DFT results

formula & symmetry & system & method & remark & result & experimental value \\
\hline
TaAgO₃ & #12 & under biaxial strain of -1.6% in the (010) plane & GGA-PBEsol & - & calculated band gap Eg 1.91 eV & - \\
Ca₂K₂AsP & #115 & - & r²SCAN+D3(BJ) & - & calculated band gap Eg 1.84 eV & - \\
InB₃As₂Sb₂ & #115 & - & GGA-PBEsol & - & C33 170.1 GPa; C44 68.29 GPa; Poisson's ratio (Hill) 0.235; estimated Vickers hardness (empirical correlation) 9.000 GPa; longitudinal sound velocity vl (polycrystalline) 5.389 km/s; transverse wave speed cT in a polycrystalline solid 3.171 km/s & - \\
SnHfGe₂O₈ & #65 & - & GGA-PBEsol & - & ΔEf -2.18 eV per atom & - \\
LuLiS₂ & #166 & - & vdW-DF-C09 & - & V/N 18.8 Å³ per atom & - \\
TiZr₂S₃Se₃ & #146 & - & r²SCAN+rVV10 & - & V/N 23.1 Å³ per atom & - \\
Zr2ZnGa5 & Cmmm & - & GGA-PBEsol & - & theoretical density 7.352 g/cm³; mean nearest-neighbour distance 2.728 Å; cell length a 5.488 Å; b-axis lattice constant 8.948 Å; c 5.487 Å; Zr-site bond length averaged over the 12 nearest neighbours 2.889 Å & - \\
MgYAu2Zn2 & P-3m1 & - & HSE12 & - & calculated band gap Eg 0.00 eV & - \\
ZnSbS₃ & #12 & - & LDA & - & ΔEf -0.27 eV per atom & - \\
SnLi₂MgSe₄ & #82 & - & GGA-PBEsol & - & C33 43.47 GPa; C44 18.56 GPa; highest Gamma-point phonon wavenumber of the calculated cell 349.0 1/cm; Poisson's ratio (Hill) 0.334; longitudinal sound velocity vl (polycrystalline) 3.527 km/s; transverse wave speed cT in a polycrystalline solid 1.761 km/s & - \\
TeS₂ & #5 & biaxially strained by +3.6% in the (100) plane, cell otherwise fixed & LDA & - & calculated direct band gap 1.004 eV & - \\
AgAsCO & #11 & - & rVV10 & without LO-TO splitting & highest Γ-point phonon frequency 1874 1/cm & - \\
PdTe2 & P-3m1 & -1% uniaxial strain along [11-20] & r²SCAN & - & softest optical mode frequency at q = 0 (negative if unstable) 75.90 1/cm & - \\
ScNa₂O₆I & #148 & - & rVV10 & without LO-TO splitting & highest Γ-point phonon frequency 746 1/cm & - \\
KRhO2 & P63/mmc & - & MS2 & doubtful: it includes the strain energy of another functional's geometry & ΔEf -1.18 eV per atom & - \\
Ti₃HfC₂N₂ & #139 & - & PET-OMAD-S (machine-learned potential) & without LO-TO splitting & highest Γ-point phonon frequency 723 1/cm & - \\
PdPt5Cu2 & I4/mmm & - & EAM (force field) & - & shear modulus (VRH average) 64.35 GPa; isotropic Young's modulus in the Voigt–Reuss–Hill (VRH) scheme 176.9 GPa; highest Gamma-point phonon wavenumber of the calculated cell 220.0 1/cm; enthalpy of mixing ΔH_mix from the P4/mmm end members Pt₃Cu and Pd₃Cu 6.831 meV per atom; Poisson's ratio (Hill) 0.375; longitudinal sound velocity vl (polycrystalline) 4.213 km/s & - \\
AlCu₂Ag & #139 & - & EAM (force field) & - & shear modulus (VRH average) 34.37 GPa; isotropic Young's modulus in the Voigt–Reuss–Hill (VRH) scheme 94.15 GPa; C11 151.5 GPa; C12 107.7 GPa; C13 107.8 GPa; C33 135.8 GPa & - \\
CuK₄RbSb₂ & #166 & - & HSE & without LO-TO splitting & highest Γ-point phonon frequency 233 1/cm & - \\
CuZr₃ & #123 & - & PET-OMat-S (machine-learned potential) & - & ΔEf -0.09 eV per atom & - \\
Zn₂AgAu₃ & #123 & - & LDA & without LO-TO splitting & highest Γ-point phonon frequency 191 1/cm & - \\
AlYAg & #194 & - & MACE-MPA-0 (machine-learned potential) & - & C44 36.34 GPa; Poisson's ratio (Hill) 0.259; longitudinal sound velocity vl (polycrystalline) 4.348 km/s; transverse wave speed cT in a polycrystalline solid 2.481 km/s; Debye temperature from elastic wave velocities 293.7 K & - \\
In₂AsN & #123 & P = 8 GPa & r²SCAN & without LO-TO splitting & highest Γ-point phonon frequency 295 1/cm & - \\
ZnMnSi & #129 & - & GGA-PBEsol & not the ground state & V/N 13.3 Å³ per atom & - \\
Ga₂CaSiPN₃ & #8 & - & r²SCAN & - & average nearest-neighbor distance for nitrogen atoms 1.757 Å; average nearest-neighbor distance for phosphorus atoms 2.190 Å & - \\
Hg₃Cd₄S₆Se & #160 & P = 4 GPa & HISS+SOC & - & V/N 24.2 Å³ per atom & - \\
IrGe & P4/nmm & - & GGA-PBEsol & - & (ρλ)_ab 6.422 10⁻¹⁶ Ω m²; ρλ along the c-axis 16.40 10⁻¹⁶ Ω m² & - \\
MgSr₄Te₅ & #166 & - & GAM & - & calculated band gap Eg 1.84 eV & - \\
zinc-blende BP & #216 & under uniaxial strain of +2% in the [110] direction & GGA-PBEsol & - & static εr 9.5 & unstrained BP (cubic, F-43m): static permittivity = 11 (298 K) \\
Cu₂AgIr & #10 & - & PET-OMat-S (machine-learned potential) & - & softest optical mode frequency at q = 0 (negative if unstable) 68.25 1/cm & - \\
Rb₃ClBr₂ & #164 & at the lattice parameters of Cs₃ClBr₂ & DD-r²SCANH & - & calculated direct band gap 7.316 eV & - \\
MoMgO₄ & #14 & - & r²SCAN & - & ΔEf -2.42 eV per atom & MoMgO4 (C2/m): formation enthalpy = -329.9 kcal/mol (298 K) \\